First-principles data

With BEEF-vdW, we obtain for O4 Ru1 Si1 (space group Cmmm, No. 65) an elastic Debye temperature of 744.1 K.
With DFT-r2SCAN, we obtain for Ge1 Mo1 N4 Na2 (space group I-4, No. 82) an elastic Debye temperature of 449.0 K.
With vdW-DF, we obtain for P6 Pt1 Sr1 (space group C2/m, No. 12) an elastic Debye temperature of 285.9 K.
Calculations on Ag7Cu (space group C2/m) with EAM (force field) yield an elastic Debye temperature of 228.2 K.
Calculations on La2 Mg1 O6 Si1 (space group R-3, No. 148) with DFT-PBEsol yield an elastic Debye temperature of 455.4 K.
Calculations on Au1 In1 S2 (space group P42/m, No. 84) with DFT-PBEsol (remark: doubtful: it relaxed to a cell whose proportions differ from the given one's by over 8%) yield an elastic Debye temperature of 102.7 K.
Calculations on S2 Sn1 W1 Y4 (space group P2/m, No. 10) with DFT-HSE06 yield an elastic Debye temperature of 291.4 K.
Calculations on Al2 Cu1 Ti1 (space group P4/mmm, No. 123) (constrained to the TiPtAl2 lattice) with DFT-PBEsol yield an elastic Debye temperature of 495.7 K.
Calculations on Al1 Hg1 Y2 (space group P4/mmm, No. 123) with DFT-r2SCAN yield an elastic Debye temperature of 259.3 K.
Calculations on Be1 Ge1 Hg1 Se4 (space group I-4, No. 82) with DFT-PBEsol yield an elastic Debye temperature of 224.9 K.
With DFT-r2SCAN, we obtain for Pb4 Se1 Te4 Zn1 (space group Cm, No. 8) an elastic Debye temperature of 134.2 K.
With DFT-PBEsol, we obtain for Ca1 La1 Pt2 Si4 (space group Amm2, No. 38) (constrained to the CaLaNi2Si4 lattice) an elastic Debye temperature of 364.4 K.
With DFT-r2SCAN, we obtain for Ag1 Cu5 (space group P2/m, No. 10) an elastic Debye temperature of 312.8 K.
With DFT-HSE06, we obtain for LaSiNbO6 (space group P-31c) an elastic Debye temperature of 513.7 K.
Calculations on Al4 Ga1 In1 P2 Sb4 (space group Cm, No. 8) with PET-OMAD-S (machine-learned potential) yield an elastic Debye temperature of 282.6 K.
With DFT-PBEsol, we obtain for Al1 Hf3 P1 (space group Cmcm, No. 63) an elastic Debye temperature of 285.6 K.
Calculations on Mg1 Sb4 (space group P21/c, No. 14) with DFT-PBEsol yield an elastic Debye temperature of 180.7 K.
With DFT-PBEsol, we obtain for As1 Cs2 K2 Mg4 Sb3 (space group I4mm, No. 107) an elastic Debye temperature of 187.9 K.
With DFT-r2SCAN, we obtain for Al6 Pt1 Rh5 (space group Cmmm, No. 65) an elastic Debye temperature of 461.2 K.
With DFT-r2SCAN, we obtain for Hf2 O3 (space group C2/m, No. 12) an elastic Debye temperature of 354.2 K.
Calculations on Ta4Fe2NiPdSn4 (space group I-4) with DFT-PBEsol yield an elastic Debye temperature of 338.9 K.
With DFT-r2SCAN, we obtain for TaRh (space group P4/mmm) an elastic Debye temperature of 320.5 K.
With DFT-PBEsol, we obtain for Cr1 Hf2 Mn1 (space group Fm-3m, No. 225) an elastic Debye temperature of 303.1 K.
With DFT-r2SCAN, we obtain for Hg1 Mg3 Se4 (space group Pmm2, No. 25) an elastic Debye temperature of 214.2 K.